Computed values

The reaction Hf(NMe2)4 → HfC8H24N4(H)* (in which the surface's O-H bond parts, with what it took from the surface in brackets; Hf(NMe2)4 = tetrakis(dimethylamido)hafnium) at a full inhibitor layer of FC6H4NH2 (bound by FC6H4NH2 + OH* → C6H5NF* + H2O; 3.3 per nm²), less one molecule per cell, on amorphous HfO2 with 6.7 OH per nm² (1.19 nm² cell) was studied in HSE06-D3(BJ)//r²SCAN+rVV10 (remark: not checked against measurements; from a constrained structure, not a true saddle; one patch of a glass that a learned potential made), where its apparent activation energy relative to the separated reactants equals -1.17 eV.

The reaction Ru(tmm)(CO)3 → C7H5O3Ru* + H* (by C-H scission; Ru(tmm)(CO)3 = tricarbonyl(trimethylenemethane)ruthenium) at a full inhibitor layer of acetone (bound by acetone → C3H5O* + ½ H2; 4.4 per nm²) on bare ruthenium(0001) (supercell area of 1.57 nm²) was studied in r²SCAN+rVV10 (remark: not checked against measurements; an unconfirmed saddle; the inhibitors move aside, over an unknown barrier), where its apparent activation energy relative to the separated reactants equals 0.71 eV, its transition-state energy relative to the adsorbed state equals 1.44 eV and its shift of the transition-state energy by the inhibitor, inhibited less uninhibited surface, each at its best site equals 4.35 eV.

The reaction MoO2Cl2 → MoO2Cl2* (between the inhibitors) at a full inhibitor layer of pyridine (bound by pyridine → C5H4N* + ½ H2; 4.6 per nm²) on bare molybdenum(110) (supercell area of 1.54 nm²) was studied in r²SCAN+rVV10 (remark: not checked against measurements; the inhibitors move aside, over an unknown barrier; the top may be a constrained point on the way into the layer; the top may be too high), where its apparent activation energy relative to the separated reactants equals -0.90 eV.

The reaction [C2H3O2]* + Hf(MeCp)2Me2 → Me* + [C2H3O2]Hf(MeCp)2Me* (Hf(MeCp)2Me2 = dimethylbis(methylcyclopentadienyl)hafnium) at a full inhibitor layer of acetic acid (bound by AcOH → C2H3O2* + ½ H2; 7.4 per nm²) on bare tungsten(110) (supercell area of 1.48 nm²) was studied in rev-vdW-DF2//r²SCAN+rVV10 (remark: not checked against measurements; from a constrained structure, not a true saddle), where its apparent activation energy relative to the separated reactants equals 6.85 eV.

Within rev-vdW-DF2//r²SCAN+rVV10, the reaction O-H* + Ir(MeCp)(chd) → O-Ir(MeCp)(chd·H)* (Ir(MeCp)(chd) = (1,3-cyclohexadiene)(methylcyclopentadienyl)iridium) at a full inhibitor layer of (dimethylamino)trimethylsilane (bound by SiMe3(NMe2) + H* → SiC3H9* + C2H7N; 2.8 per nm²) on non-crystalline SiO₂ with 4.1 surface OH groups per square nanometer (supercell area of 1.45 nm²) (remark: not checked against measurements; from a constrained structure, not a true saddle; one patch of a glass that a learned potential made; the slab has a lower form) is found to have an apparent activation energy relative to the separated reactants of 5.05 eV, a transition-state energy relative to the adsorbed state of 5.59 eV and a shift of the transition-state energy by the inhibitor, inhibited less uninhibited surface, each at its best site of 5.08 eV.

Within rev-vdW-DF2//r²SCAN+rVV10, the reaction [C9H15N2]* + Ru(tmm)(CO)3 → [C9H15N2]Ru(tmm)(CO)2* + CO (Ru(tmm)(CO)3 = tricarbonyl(trimethylenemethane)ruthenium) at a full inhibitor layer of 1,3-diisopropylimidazol-2-ylidene (bound by IiPr → C9H15N2* + ½ H2; 1.7 per nm²) on bare TiN(100) slab (supercell area of 1.78 nm²) (remark: not checked against measurements; from a constrained structure, not a true saddle; its electronic state is in doubt) is found to have an apparent activation energy relative to the separated reactants of 3.92 eV and a transition-state energy relative to the adsorbed state of 4.59 eV.

The reaction [C4H10Si]H* + Ru(EtCp)2 → [C4H10Si]Ru(EtCp)* + EtCpH (Ru(EtCp)2 = bis(ethylcyclopentadienyl)ruthenium) at a full inhibitor layer of butylsilane (bound by SiH3(nBu) → SiC4H11* + ½ H2; 6.1 per nm²), less one molecule per cell, on bare copper(111) (supercell area of 1.48 nm²) was studied in rev-vdW-DF2//r²SCAN+rVV10 (remark: not checked against measurements; from a constrained structure, not a true saddle; its electronic state is in doubt), where its apparent activation energy relative to the separated reactants equals 5.53 eV and its transition-state energy relative to the adsorbed state equals 6.28 eV.

The reaction [C6H5O]* + Ru(EtCp)2 → EtCp* + [C6H5O]Ru(EtCp) (Ru(EtCp)2 = bis(ethylcyclopentadienyl)ruthenium) at a full inhibitor layer of phenol (bound by phenol → C6H5O* + H*; 1.7 per nm²), less one molecule per cell, on amorphous Si₃N₄ with surface densities of 4.3 NH₂ and 4.3 NH per nm² (supercell area of 1.16 nm²) was studied in r²SCAN+rVV10 (remark: not checked against measurements; from a constrained structure, not a true saddle; its edge-sharing tetrahedra may be unusually reactive; one patch of a glass that a learned potential made; the slab has a lower form), where its apparent activation energy relative to the separated reactants equals 4.34 eV and its transition-state energy relative to the adsorbed state equals 5.54 eV.

Within r²SCAN+rVV10, the reaction O-H* + Hf(NO3)4 → O-Hf(NO3)3* + HNO3 on wurtzite CoO(0001) with 5.7 bridging OH per nm² (a model of cobalt's native oxide) (1.40 nm² cell) (remark: this method missed its lab check on barriers; a lower path may exist) is found to have an apparent activation energy relative to the separated reactants of -1.62 eV.

Within r²SCAN+rVV10, the reaction Ru(EtCp)2 → C14H17Ru* + H* (by C-H scission; Ru(EtCp)2 = bis(ethylcyclopentadienyl)ruthenium) at a full inhibitor layer of butylphosphonic acid (bound by BuPO3H2 → PC4H10O3* + ½ H2; 5.4 per nm²), less one molecule per cell, on bare Co(0001) (1.47 nm² cell) (remark: not checked against measurements) is found to have an apparent activation energy relative to the separated reactants of 1.56 eV, a transition-state energy relative to the adsorbed state of 2.17 eV, a shift of the transition-state energy by the inhibitor, inhibited less uninhibited surface, each at its best site of 2.17 eV and a ΔE, separated reactants → adsorbed products of 1.09 eV.

The reaction Ru(tmm)(CO)3 → Ru(tmm)(CO)2* + CO (Ru(tmm)(CO)3 = tricarbonyl(trimethylenemethane)ruthenium) at a full inhibitor layer of butanethiol (bound by BuSH + NH2* → C4H9S* + NH3; 3.4 per nm²), less one molecule per cell, on Si(100)-(2×1):NH₂,H (one pair per dimer, NH₂ confined to one side of the dimer row) (supercell area of 1.18 nm²) was studied in rev-vdW-DF2//r²SCAN+rVV10 (remark: not checked against measurements; an unconfirmed saddle), where its apparent activation energy relative to the separated reactants equals 1.32 eV, its transition-state energy relative to the adsorbed state equals 1.87 eV and its shift of the transition-state energy by the inhibitor, inhibited less uninhibited surface, each at its best site equals 0.11 eV.